Computed values

| crystal | space group | method | result |
|---|---|---|---|
| PbMgMnCl₆ | P3̄1c, No. 163 | HSE | calculated energy gap 4.71 eV |
| NiCr2TiO6 | R3 | r2SCAN+U | m*_DOS (electrons) 13 m₀; N_C (300 K) 1.2e+21 cm⁻³; splitting between the lowest CB and the next like-spin CB 0.00 eV; energy separation to the opposite-spin conduction band minimum 0.01 eV; hole mass 7.0 m₀; hole DOS mass m_dh 14 m₀ |
| BaZn₄Ga₂ | Cmmm, No. 65 | r²SCAN | wavelength of the dip in R(λ) 720 nm; dip reflectance 59 % |
| K(IF₅)₂(HF₂) | I4/mcm, No. 140 | r²SCAN | B/G ratio 2.79; longitudinal speed of sound 2.96 km/s; sound velocity v_T (shear mode) 1.45 km/s; mean acoustic wave velocity 1.63 km/s; Debye temperature 193 K; minimum lattice thermal conductivity κ_min 0.52 W/mK |
| C10H16N4O2 | P-1 | r2SCAN+rVV10 | number of 2p electrons per carbon atom in filled states 2.7; C 2p-band center vs. VBM (occupied states) -5.30 eV; number of 1s electrons per hydrogen atom in filled states 0.7; H 1s-band center vs. VBM (occupied states) -5.13 eV; number of 2p electrons per oxygen atom in filled states 4.1; O 2p-band center vs. VBM (occupied states) -4.58 eV |
| Ta12P7 | P-6 | r²SCAN | Drude plasma frequency 1.64 eV; Fermi-surface rms average of v_F 2.20 ×10⁵ m/s; resistivity–mean free path product (ρλ) 43.2 ×10⁻¹⁶ Ω m²; min. plasma freq. 1.42 eV; largest principal plasma frequency 2.00 eV; product of bulk resistivity and mean free path (ρ_0λ) along the optimal axis 30.5 ×10⁻¹⁶ Ω m² |
| K₃RuO₃ | Cmcm, No. 63 | HSE | calculated energy gap 2.48 eV |
| Mg₃Ga₂Sn₂ | C2/m, No. 12 | r²SCAN | number of 5p electrons per tin atom in filled states 3.5; occupied Sn 5p band centre relative to E_F -2.51 eV |
| C₁₀H₈N₄O₂ | P2₁/c, No. 14 | r2SCAN+rVV10 | mean Bader basin volume V_Bader of C 8.5 Å3; mean Bader basin volume V_Bader of H 5.7 Å3; mean Bader basin volume V_Bader of O 13.4 Å3; mean Bader basin volume V_Bader of N 18.3 Å3 |
| ZnSiF₆ | R3̄, No. 148 | r²SCAN | distance to the convex hull 0.0 meV atom⁻¹; cohesion energy 4.54 eV per atom; volumetric mass density 3.90 g/cc |
| Ag₃MnPd₃O₈ | C2/m, No. 12 | r²SCAN | number of 4d electrons per silver atom in filled states 9.7; occupied Ag 4d band centre relative to E_F -3.87 eV; number of 3d electrons per manganese atom in filled states 4.8; occupied Mn 3d band centre relative to E_F -4.54 eV; number of 4d electrons per palladium atom in filled states 8.2; occupied Pd 4d band centre relative to E_F -3.88 eV |
| RbSrInBr₆ | P3̄1c, No. 163 | r2SCAN+rVV10 shifted to the HSE06 gap | absorption threshold for vertical transitions at α = 1 μm⁻¹ 4.21 eV; calculated absorption edge offset above E_g 0.11 eV; absorption threshold for vertical transitions at α = 10 μm⁻¹ 4.44 eV; direct optical absorption coefficient α at λ = 589 nm 0.00 per μm; ideal solar conversion efficiency of a 0.5 micron thick PV cell without phonon-assisted absorption 0.0 % |